Simulation summary

stannite-type Cu2CoGeSe4, in the Cu2CoSnSe4 lattice by PBEsol => nearest-neighbor distance averaged over all atoms 2.389 angstrom, average Ge-site bond length (4 nearest neighbors) 2.504 angstrom
In4PBi3 (P-43m), in the In4AsBi3 lattice by r²SCAN => nearest-neighbor distance averaged over all atoms 2.761 angstrom, average P-site bond length (4 nearest neighbors) 2.663 angstrom
LuCuGe (P63/mmc), in the LuCuSi lattice by r²SCAN => nearest-neighbor distance averaged over all atoms 2.554 angstrom, average Ge-site bond length (3 nearest neighbors) 2.346 angstrom
HfNbV2C4 (P2/m), in the HfNbTi2C4 lattice by r²SCAN => nearest-neighbor distance averaged over all atoms 2.194 angstrom, average V-site bond length (6 nearest neighbors) 2.177 angstrom
Hf3WO8 (Immm), on the lattice of Ir3WO8 by r²SCAN => nearest-neighbor distance averaged over all atoms 1.958 angstrom, average Hf-site bond length (6 nearest neighbors) 2.009 angstrom
strontium metatantalate (C2/m), shear strain of +2.4% between the [100] and [010] directions by r²SCAN => nearest-neighbor distance averaged over all atoms 1.945 angstrom, minimum first-shell distance around Ta 1.818 angstrom, longest Ta bond length in the first coordination shell 2.222 angstrom
SrCoF6 (R-3m), +2.25% axial strain along [1-100] at fixed cross-section by r²SCAN => nearest-neighbor distance averaged over all atoms 1.950 angstrom, minimum first-shell distance around F 1.847 angstrom, longest F bond length in the first coordination shell 1.850 angstrom
CaSnSe2 (R-3m), in the SrSnSe2 lattice by PBEsol => nearest-neighbor distance averaged over all atoms 3.040 angstrom, average Ca-site bond length (6 nearest neighbors) 3.026 angstrom
LaMnCoP2 (I-4m2), in the SrMnCoP2 lattice by PBEsol => nearest-neighbor distance averaged over all atoms 2.390 angstrom, average La-site bond length (22 nearest neighbors) 3.419 angstrom
Cs3RbAu2AsP (Pm), on the lattice of Cs3KAu2AsP by r²SCAN => nearest-neighbor distance averaged over all atoms 3.025 angstrom, average Rb-site bond length (15 nearest neighbors) 3.948 angstrom
Sc2O2Se (P-3m1), -3% axial strain along [0001] at fixed cross-section by r²SCAN => nearest-neighbor distance averaged over all atoms 2.228 angstrom, minimum first-shell distance around O 2.092 angstrom, longest O bond length in the first coordination shell 2.130 angstrom
BeCd2O3 (Imm2), in the BeZn2O3 lattice by PBEsol => nearest-neighbor distance averaged over all atoms 1.704 angstrom, average Cd-site bond length (4 nearest neighbors) 2.046 angstrom